Simulation summary

beta-SiC, germanium diffusing interstitially, path: the lowest for long-range travel, charge 0 / r²SCAN (remark: a rival form or path lies close; not checked against measurements) / migration energy Em at ΔV/V0 = -1.5% (hydrostatic): 1.822 eV / migration energy Em at ΔV/V0 = +1.5% (hydrostatic): 2.026 eV / minimum hopping barrier among orientations at ε_biaxial = -2% in the (001) plane: 1.950 eV / minimum hopping barrier among orientations at ε_biaxial = +2% in the (001) plane: 2.215 eV / migration energy at -1% strain under uniaxial stress along [110], most favorable orientation: 1.880 eV / migration energy at +1% strain under uniaxial stress along [110], most favorable orientation: 1.950 eV
w-GaN:Sc with Sc at 41.7% of cation sites, filling adjacent (0001) cation layers successively, lowest unconstrained ferroelectric switching pathway identified for 48 f.u., Ga₂₈Sc₂₀N₄₈ supercell, zero external stress / r²SCAN (remark: not checked against measurements) / energy barrier for polarization reversal: 68.0 meV per formula unit
one tantalum atom on an unsupported 1T-TiS₂ monolayer with two sulfur vacancies, one on each side, at the closest possible distance / HSE06+rVV10 on r²SCAN+rVV10 geometries (remark: not checked against measurements; the empty opening is metastable; a trap on the path costs more to leave; assumes that the spin changes freely) / cross-layer diffusion barrier starting at the landing site: 0.84 eV
gas-phase dissociative ionization e⁻ + GaCl2(Me-amd) → GaCl(Me-amd)⁺ + Cl + 2 e⁻, Me-amd: N,N'-dimethylacetamidinato / r²SCAN-D4//ωB97X-D3(BJ) (remark: not checked against measurements) / 0 K thermochemical limit for the reaction: 10.60 eV
non-crystalline In-Zn oxide of metal composition In:Zn = 1:5, In atom (neighbours O at 2.11, 2.12 and 2.18 Å; nearest metal Zn at 2.85 Å; 1.72 Å from the defect) with the most spin in its sphere at an O vacancy holding one H (charge 0; as H on metal; the missing O was bonded to 1 In and 2 Zn; nearest metals In at 1.7 Å, Zn at 2.2 Å, Zn at 2.5 Å, Zn at 2.6 Å and Zn at 3.1 Å) / r²SCAN (remark: not checked against measurements; a learned potential made the glass; this method's Ga and In couplings were 30 to 70% too small in two measured radicals; the isotropic part lacks core polarization; this form is never the stable one in HSE06) / isotropic part of the ¹¹⁵In hyperfine tensor: 4153 MHz / ¹¹⁵In A-tensor principal value (smallest by absolute value): 4053 MHz / middle eigenvalue of the In-115 hyperfine matrix (ordered by magnitude): 4054 MHz / A_max(¹¹⁵In) (hyperfine principal value of largest magnitude): 4352 MHz
gas-phase dissociative electron attachment e⁻ + BH(NHMe)2 → B(NHMe)2 + H⁻ / r²SCAN-D4//ωB97X-D3(BJ) (remark: not checked against measurements) / 0 K thermochemical limit for the reaction: 3.67 eV
F atom loss from gaseous SiHFClBr to form SiHClBr / CCSD(T)//ωB97X-D3(BJ) (remark: not checked against measurements) / bond dissociation energy D_0: 6.62 eV
fragmentation of surface-bound Mo((CH₃)₃CN)2 into the adsorbates Mo((CH₃)₃CN) and (CH₃)₃CN on the molybdenum (321) face / harmonic transition-state theory on rev-vdW-DF2 (remark: this method missed its lab check on barriers) / log10 k_fwd (s⁻¹) at 200 °C: 6.4 / log10 k_fwd (s⁻¹) at 300 °C: 7.6 / log10 k_fwd (s⁻¹) at 400 °C: 8.4 / log10 of the backward rate constant in site⁻¹ s⁻¹ at 300 °C and unit coverages: 6.3